Relaxed structures from a DFT study of N on C's site at the Si core of the 90° Shockley partial in SiC (F-43m)

They can include metastable forms and reference structures, such as a clean host or a free molecule. Learned potentials proposed many of the starting structures, and made any amorphous part.

The defect in the dipole's cell (C287NSi288, net moment 1 μB), relaxed in r2SCAN:
576
Lattice="15.0888 -15.1411 0.0158 16.9147 15.1411 -0.0209 0 0 12.3218" pbc="T T T"
C 12.053 -10.415 0.01
Si 13.834 -9.777 0.009
C 8.442 -7.882 0.016
C 13.82 -7.881 0.006
Si 15.605 -7.253 0.006
C 15.641 -5.363 0.005
C 20.925 -5.382 0.006
Si 22.698 -4.787 0.022
Si 6.601 -4.696 0.009
Si 12.085 -4.713 0.006
Si 17.429 -4.733 0.003
C 22.75 -2.902 0.024
C 27.845 -2.918 0.007
C 6.528 -2.803 0.005
C 12.188 -2.801 0.011
C 17.534 -2.844 0.001
Si 2.875 -2.195 0.01
Si 14.034 -2.201 0.004
C 2.617 -0.308 0.031
C 14.266 -0.313 0.015
Si 0.81 0.323 0.003
Si 16.09 0.329 -0.003
Si 6.053 0.363 0.015
C 16.277 2.214 -0.001
C 27.267 2.157 0.005
C 11.081 2.327 0.001
Si 18.082 2.845 -0.005
Si 29.042 2.83 -0.007
Si 12.832 2.902 -0.006
C 18.155 4.736 0.001
C 23.549 4.683 0.028
C 12.868 4.762 0.006
Si 25.35 5.33 0.004
Si 14.633 5.378 0.002
Si 19.952 5.356 0.005
C 9.341 7.239 -0.002
C 14.637 7.255 0.006
C 19.968 7.255 0.002
Si 11.105 7.851 0.02
Si 16.403 7.888 0
Si 21.757 7.888 0.006
C 11.081 9.713 0.048
C 16.364 9.775 -0.004
C 21.732 9.791 -0.004
Si 12.827 10.355 0.006
Si 18.128 10.41 -0.008
C 18.031 12.299 -0.015
Si 14.47 12.907 -0.018
Si 10.905 0.494 0.134
Si 23.542 2.756 0.065
Si 24.52 -2.324 0.171
C 25.054 -0.501 0.606
Si 8.815 0.497 1.173
C 26.589 -0.494 1.316
C 9.41 -2.727 1.449
C 13.052 -12.935 1.546
Si 14.813 -12.294 1.55
C 14.737 -10.405 1.548
C 20.032 -10.368 1.531
Si 16.504 -9.77 1.547
C 11.128 -7.886 1.546
C 16.489 -7.884 1.545
C 21.776 -7.884 1.538
Si 12.927 -7.253 1.548
Si 18.259 -7.249 1.544
C 18.289 -5.368 1.543
C 7.55 -5.296 1.546
C 12.963 -5.348 1.548
Si 20.064 -4.752 1.546
Si 9.367 -4.671 1.508
Si 14.771 -4.73 1.545
C 20.146 -2.869 1.54
C 14.876 -2.837 1.548
Si 11.313 -2.183 1.526
Si 16.696 -2.204 1.54
C 22.168 -0.382 1.489
C 16.93 -0.317 1.526
Si 18.759 0.313 1.498
Si 30.172 0.312 1.511
C 3.262 2.229 1.533
C 13.642 2.22 1.541
C 18.96 2.201 1.528
C 8.456 2.31 1.464
Si 20.794 2.806 1.533
Si 4.984 2.904 1.516
Si 10.203 2.946 1.524
Si 15.433 2.854 1.54
C 15.496 4.738 1.542
C 20.847 4.711 1.542
C 26.243 4.666 1.539
C 10.223 4.79 1.538
Si 6.697 5.402 1.507
Si 11.993 5.381 1.545
Si 17.279 5.37 1.541
C 17.292 7.261 1.541
C 22.668 7.253 1.549
Si 13.75 7.873 1.547
Si 19.073 7.892 1.54
C 13.714 9.749 1.549
C 19.042 9.789 1.535
Si 15.463 10.395 1.536
Si 20.822 10.431 1.534
C 15.371 12.281 1.524
Si 17.109 12.931 1.523
C 16.888 14.822 1.518
Si 11.129 -9.804 1.551
Si 23.546 -7.295 1.55
Si 7.544 -7.233 1.558
C 23.541 -5.447 1.559
Si 25.29 -4.839 1.626
C 3.827 -2.812 1.555
Si 21.921 -2.272 1.554
Si 26.964 -2.33 1.555
Si 5.611 -2.145 1.566
C 5.34 -0.258 1.61
N 11.763 -0.271 1.595
Si 3.48 0.344 1.562
Si 13.518 0.35 1.563
Si 26.267 2.727 1.552
Si 22.654 5.329 1.567
C 11.99 7.241 1.557
C 25.262 -2.996 1.715
C 24.382 2.107 1.656
Si 23.917 0.232 1.869
C 9.121 -0.288 2.887
Si 8.595 -2.116 3.028
C 29.278 -0.336 3.011
Si 21.336 0.269 3.019
Si 27.4 0.264 2.963
C 11.027 2.223 3.049
Si 7.581 2.945 3.014
C 7.582 4.798 3.041
C 15.715 -12.925 3.088
Si 17.464 -12.285 3.092
C 12.049 -10.422 3.088
C 17.394 -10.401 3.087
Si 13.832 -9.781 3.087
Si 19.148 -9.759 3.081
C 8.441 -7.884 3.095
C 13.82 -7.885 3.086
C 19.13 -7.888 3.083
Si 15.605 -7.255 3.085
Si 20.894 -7.274 3.08
Si 10.235 -7.233 3.084
C 15.642 -5.365 3.084
C 20.901 -5.417 3.085
C 10.256 -5.302 3.07
Si 22.667 -4.846 3.092
Si 12.075 -4.703 3.081
Si 17.429 -4.733 3.083
Si 6.653 -4.641 3.093
C 22.673 -3.02 3.09
C 27.848 -2.904 3.102
C 12.155 -2.78 3.086
C 17.531 -2.847 3.08
C 6.65 -2.668 3.09
Si 2.868 -2.197 3.088
Si 14.027 -2.194 3.089
Si 19.322 -2.222 3.077
C 2.626 -0.306 3.086
C 14.271 -0.31 3.104
C 19.542 -0.334 3.056
Si 0.822 0.324 3.07
Si 16.102 0.327 3.081
Si 10.863 0.356 3.107
C 16.284 2.214 3.077
C 21.657 2.157 3.096
C 27.242 2.163 3.064
C 5.828 2.347 3.068
Si 18.089 2.843 3.073
Si 29.031 2.819 3.06
Si 12.8 2.86 3.082
C 12.85 4.735 3.084
C 18.16 4.737 3.078
C 23.546 4.682 3.128
Si 25.35 5.327 3.086
Si 9.344 5.397 3.074
Si 14.624 5.365 3.083
Si 19.958 5.359 3.082
C 9.339 7.249 3.082
C 14.631 7.245 3.085
C 19.978 7.266 3.08
Si 11.108 7.846 3.103
Si 16.399 7.883 3.081
Si 21.772 7.904 3.084
C 11.09 9.698 3.13
C 16.361 9.771 3.077
C 21.764 9.83 3.075
Si 12.827 10.358 3.095
Si 18.125 10.407 3.073
C 18.027 12.297 3.064
Si 14.464 12.916 3.056
Si 6.02 0.497 3.21
Si 23.531 2.757 3.185
Si 24.354 -2.348 3.268
C 23.842 -0.515 3.732
Si 8.118 0.505 4.25
C 22.301 -0.503 4.404
C 26.732 -0.381 4.548
C 8.444 2.315 4.546
C 13.038 -12.938 4.622
Si 14.807 -12.299 4.627
C 14.733 -10.408 4.628
C 20.03 -10.365 4.63
Si 11.147 -9.781 4.629
Si 16.502 -9.772 4.627
C 11.137 -7.873 4.623
C 16.486 -7.886 4.626
C 21.778 -7.882 4.621
Si 18.256 -7.253 4.623
Si 23.547 -7.285 4.638
Si 7.543 -7.234 4.637
Si 12.93 -7.245 4.622
C 18.284 -5.375 4.624
C 23.543 -5.431 4.645
C 7.549 -5.302 4.632
C 12.965 -5.343 4.618
Si 20.057 -4.766 4.623
Si 9.362 -4.668 4.624
Si 14.772 -4.727 4.623
C 20.131 -2.892 4.621
C 3.81 -2.83 4.622
C 14.879 -2.839 4.622
C 9.402 -2.736 4.62
Si 21.902 -2.329 4.612
Si 26.958 -2.273 4.632
Si 16.694 -2.203 4.619
Si 5.577 -2.145 4.628
C 16.928 -0.317 4.617
Si 3.421 0.336 4.644
Si 18.737 0.318 4.601
Si 30.152 0.31 4.57
C 3.256 2.229 4.621
C 13.64 2.223 4.622
C 18.948 2.207 4.616
Si 20.774 2.82 4.62
Si 26.337 2.806 4.637
Si 4.98 2.909 4.619
Si 10.199 2.896 4.599
Si 15.429 2.851 4.619
C 15.496 4.737 4.622
C 20.84 4.721 4.627
C 26.278 4.711 4.621
C 10.221 4.76 4.605
Si 22.647 5.34 4.648
Si 6.699 5.399 4.593
Si 11.988 5.37 4.627
Si 17.278 5.367 4.619
C 11.988 7.234 4.638
C 17.291 7.258 4.62
C 22.664 7.259 4.63
Si 13.749 7.867 4.627
Si 19.072 7.887 4.62
C 13.717 9.741 4.628
C 19.039 9.782 4.613
Si 15.463 10.397 4.616
Si 20.816 10.422 4.613
C 15.37 12.287 4.602
Si 17.11 12.932 4.601
C 16.89 14.825 4.583
Si 25.3 -4.827 4.684
C 25.276 -2.976 4.74
Si 11.289 -2.154 4.657
C 5.17 -0.281 4.678
C 11.583 -0.27 4.683
Si 13.44 0.345 4.653
C 24.555 2.141 4.741
Si 24.985 0.258 4.954
C 7.83 -0.285 5.958
Si 21.508 0.26 6.048
Si 8.32 -2.14 6.096
C 19.627 -0.337 6.102
C 29.36 -0.339 6.126
Si 27.565 0.263 6.081
C 21.688 2.158 6.137
C 5.877 2.256 6.144
Si 7.591 2.932 6.102
C 7.582 4.787 6.127
Si 9.347 5.383 6.147
C 18.032 12.3 6.145
Si 14.47 12.908 6.143
C 15.709 -12.925 6.17
Si 17.458 -12.284 6.171
C 12.052 -10.414 6.171
C 17.394 -10.397 6.168
Si 13.834 -9.776 6.169
Si 19.147 -9.742 6.162
C 8.441 -7.882 6.177
C 13.819 -7.879 6.166
C 19.135 -7.869 6.163
Si 15.605 -7.251 6.166
Si 20.905 -7.254 6.162
Si 10.238 -7.242 6.164
C 15.64 -5.361 6.166
C 20.925 -5.382 6.167
C 10.269 -5.329 6.151
Si 22.698 -4.787 6.184
Si 6.6 -4.697 6.172
Si 12.086 -4.714 6.163
Si 17.427 -4.732 6.164
C 22.75 -2.902 6.185
C 27.845 -2.917 6.168
C 6.526 -2.804 6.166
C 12.191 -2.822 6.16
C 17.532 -2.843 6.161
Si 2.876 -2.195 6.171
Si 14.03 -2.197 6.164
Si 19.331 -2.219 6.153
C 2.619 -0.307 6.191
C 14.292 -0.313 6.165
Si 0.811 0.323 6.164
Si 16.092 0.327 6.153
Si 6.053 0.362 6.176
C 16.28 2.214 6.159
C 27.267 2.157 6.166
C 11.076 2.342 6.152
Si 18.082 2.845 6.155
Si 23.541 2.756 6.226
Si 29.042 2.83 6.154
Si 12.83 2.9 6.163
C 18.155 4.736 6.162
C 23.548 4.682 6.189
C 12.87 4.764 6.167
Si 25.35 5.33 6.165
Si 14.634 5.379 6.164
Si 19.951 5.356 6.165
C 9.342 7.237 6.157
C 14.638 7.256 6.167
C 19.968 7.255 6.163
Si 11.105 7.851 6.181
Si 16.403 7.889 6.161
Si 21.757 7.888 6.167
C 11.081 9.713 6.208
C 16.364 9.776 6.157
C 21.732 9.791 6.156
Si 12.827 10.355 6.167
Si 18.129 10.41 6.153
Si 24.52 -2.325 6.332
Si 10.916 0.499 6.301
C 25.054 -0.501 6.767
Si 8.817 0.501 7.326
C 26.589 -0.494 7.477
C 9.408 -2.735 7.61
C 8.453 2.315 7.626
C 13.052 -12.935 7.707
Si 14.813 -12.293 7.71
C 14.736 -10.403 7.709
C 20.032 -10.367 7.691
Si 11.129 -9.804 7.712
Si 16.504 -9.769 7.708
C 11.128 -7.886 7.707
C 16.488 -7.883 7.706
C 21.776 -7.884 7.698
Si 12.926 -7.251 7.709
Si 23.547 -7.296 7.711
Si 7.543 -7.233 7.719
Si 18.259 -7.248 7.704
C 18.288 -5.367 7.704
C 23.542 -5.448 7.72
C 7.549 -5.298 7.707
C 12.962 -5.35 7.708
Si 20.063 -4.752 7.707
Si 9.365 -4.664 7.67
Si 14.767 -4.727 7.707
C 20.144 -2.869 7.701
C 3.826 -2.812 7.715
C 14.873 -2.835 7.709
Si 21.919 -2.272 7.714
Si 26.964 -2.33 7.716
Si 11.334 -2.152 7.687
Si 16.691 -2.201 7.701
Si 5.611 -2.145 7.728
C 22.166 -0.382 7.65
C 16.932 -0.316 7.688
Si 3.481 0.344 7.723
Si 13.504 0.331 7.722
Si 18.757 0.313 7.659
Si 30.173 0.312 7.672
C 3.262 2.229 7.693
C 13.651 2.221 7.702
C 18.96 2.201 7.689
Si 26.266 2.727 7.713
Si 20.794 2.805 7.694
Si 4.984 2.905 7.677
Si 10.204 2.945 7.686
Si 15.43 2.852 7.702
C 15.498 4.739 7.704
C 20.847 4.711 7.703
C 26.242 4.666 7.699
C 10.223 4.792 7.699
Si 22.654 5.329 7.728
Si 6.698 5.401 7.668
Si 11.993 5.381 7.706
Si 17.278 5.37 7.702
C 11.99 7.242 7.718
C 17.292 7.261 7.702
C 22.667 7.253 7.71
Si 13.75 7.873 7.708
Si 19.073 7.892 7.701
C 13.714 9.75 7.71
C 19.042 9.789 7.696
Si 15.463 10.396 7.697
Si 20.821 10.431 7.695
C 15.371 12.281 7.684
Si 17.11 12.931 7.684
C 16.888 14.822 7.679
Si 25.291 -4.839 7.786
C 5.34 -0.257 7.772
C 11.76 -0.299 7.753
C 24.381 2.107 7.817
C 25.262 -2.996 7.876
Si 23.915 0.232 8.03
C 9.097 -0.28 9.055
Si 27.4 0.264 9.124
C 15.715 -12.925 9.249
C 12.049 -10.422 9.249
C 17.395 -10.401 9.247
Si 13.831 -9.78 9.249
Si 19.149 -9.759 9.241
C 13.82 -7.883 9.248
C 19.13 -7.888 9.243
Si 15.604 -7.253 9.246
Si 20.894 -7.274 9.241
Si 10.235 -7.232 9.244
C 15.64 -5.363 9.246
C 20.901 -5.417 9.246
C 10.255 -5.304 9.232
Si 12.076 -4.704 9.247
Si 17.427 -4.732 9.245
C 17.529 -2.846 9.242
Si 2.868 -2.197 9.249
Si 19.32 -2.222 9.239
Si 8.598 -2.108 9.181
C 2.626 -0.306 9.248
C 19.54 -0.334 9.219
C 29.278 -0.336 9.171
Si 0.823 0.324 9.231
Si 16.103 0.325 9.247
Si 21.335 0.269 9.18
C 11.02 2.236 9.222
C 16.287 2.213 9.239
C 27.242 2.163 9.225
C 5.825 2.35 9.229
Si 18.089 2.843 9.234
Si 29.031 2.82 9.221
Si 7.58 2.947 9.174
Si 12.796 2.857 9.235
C 12.85 4.736 9.245
C 18.161 4.737 9.239
C 7.582 4.8 9.203
Si 25.35 5.327 9.247
Si 9.345 5.396 9.235
Si 14.623 5.365 9.243
Si 19.958 5.359 9.243
C 9.34 7.248 9.245
C 14.631 7.246 9.246
C 19.978 7.266 9.241
Si 16.399 7.884 9.242
Si 21.772 7.904 9.245
C 16.361 9.771 9.238
C 21.763 9.829 9.236
Si 18.125 10.407 9.234
C 18.027 12.297 9.225
Si 14.465 12.917 9.217
Si 17.464 -12.285 9.253
C 8.441 -7.885 9.256
Si 22.667 -4.847 9.253
Si 6.652 -4.64 9.253
C 22.673 -3.02 9.25
C 27.848 -2.904 9.263
C 12.16 -2.803 9.26
C 6.647 -2.67 9.252
Si 14.022 -2.19 9.252
C 14.295 -0.308 9.276
Si 10.867 0.349 9.255
C 21.657 2.157 9.257
Si 23.53 2.757 9.346
C 23.545 4.681 9.289
Si 11.109 7.846 9.263
C 11.091 9.698 9.291
Si 12.827 10.358 9.255
Si 24.354 -2.349 9.429
Si 6.015 0.5 9.374
C 23.842 -0.515 9.892
Si 8.108 0.51 10.407
C 22.301 -0.503 10.565
C 26.732 -0.382 10.709
Si 30.152 0.31 10.731
C 8.442 2.319 10.71
C 16.89 14.825 10.744
C 13.038 -12.938 10.783
Si 14.807 -12.299 10.788
C 14.733 -10.408 10.789
C 20.03 -10.364 10.791
Si 11.147 -9.781 10.79
Si 16.502 -9.773 10.788
C 11.137 -7.873 10.784
C 16.486 -7.886 10.787
C 21.778 -7.882 10.782
Si 18.256 -7.253 10.784
Si 23.547 -7.285 10.799
Si 7.543 -7.234 10.797
Si 12.931 -7.245 10.787
C 18.284 -5.375 10.785
C 23.543 -5.431 10.806
C 7.549 -5.302 10.793
C 12.965 -5.344 10.786
Si 20.057 -4.766 10.784
Si 25.3 -4.827 10.845
Si 9.362 -4.668 10.781
Si 14.772 -4.727 10.787
C 20.131 -2.892 10.782
C 3.809 -2.831 10.784
C 14.879 -2.839 10.787
C 9.401 -2.737 10.78
Si 21.902 -2.329 10.772
Si 26.958 -2.273 10.793
Si 11.287 -2.156 10.809
Si 16.694 -2.203 10.783
Si 5.576 -2.146 10.787
C 5.168 -0.283 10.842
C 16.928 -0.317 10.787
Si 3.42 0.336 10.807
Si 13.439 0.346 10.803
Si 18.737 0.318 10.767
C 3.255 2.229 10.782
C 13.64 2.223 10.781
C 18.948 2.207 10.778
Si 20.774 2.82 10.782
Si 26.337 2.806 10.798
Si 4.979 2.91 10.78
Si 10.198 2.896 10.756
Si 15.429 2.85 10.777
C 15.496 4.737 10.782
C 20.84 4.721 10.788
C 26.278 4.711 10.782
C 10.22 4.76 10.774
Si 22.647 5.34 10.809
Si 6.699 5.4 10.754
Si 11.988 5.37 10.786
Si 17.278 5.367 10.78
C 11.988 7.234 10.8
C 17.291 7.257 10.781
C 22.664 7.259 10.791
Si 13.749 7.867 10.788
Si 19.071 7.887 10.781
C 13.717 9.741 10.789
C 19.038 9.781 10.774
Si 15.463 10.396 10.777
Si 20.816 10.421 10.774
C 15.37 12.286 10.763
Si 17.11 12.932 10.762
C 25.276 -2.976 10.901
C 11.576 -0.271 10.874
C 24.555 2.141 10.902
Si 24.986 0.258 11.115
C 7.837 -0.281 12.123
Si 8.318 -2.138 12.247
Si 21.509 0.26 12.21
Si 27.565 0.263 12.242
C 15.709 -12.926 12.331
Si 17.458 -12.284 12.333
C 17.394 -10.397 12.329
Si 19.147 -9.742 12.324
C 19.135 -7.87 12.325
Si 20.905 -7.254 12.323
Si 10.239 -7.243 12.324
C 10.27 -5.327 12.311
Si 19.333 -2.22 12.314
C 19.63 -0.338 12.264
C 29.36 -0.339 12.287
C 21.688 2.158 12.299
C 5.877 2.256 12.305
Si 7.59 2.933 12.261
C 7.581 4.787 12.29
Si 9.346 5.386 12.309
